First-principles data

According to HSE06 (partly with r2SCAN force constants) + T-matrix, a Rh_C center in 3C-carborundum (charge +1) (remark: not checked against measurements; the defect's scattering is probably a little low; a charged defect's resonance can depend on the cell's size; from a small supercell, whose images affect the defect strongly) has a minimum resonant phonon-scattering frequency, sharp or broad, from the phase shifts δ(ω) of 2.8 THz.

At the r2SCAN + T-matrix level, N on O's site in α-Ga2O3 (R-3c) (charge +5, N relaxed off the site, like an interstitial beside a vacancy) (remark: not checked against measurements; the defect's scattering is probably a little low; a charged defect's resonance can depend on the cell's size) shows a minimum resonant phonon-scattering frequency, sharp or broad, from the phase shifts δ(ω) of 2.8 THz.